crystal & symmetry & case & theory & DOS within ~0.4 eV of E$_F$ [states/eV per atom] \\
\hline
niobium platinum silicide (NbPt$_2$Si$_3$) & Pmc2$_1$ & neutral $\mathrm{V_{Si}}$ defect (next to 1 Nb, 5 Pt and 2 Si), 24-atom simulation cell & PBEsol & 0.450 \\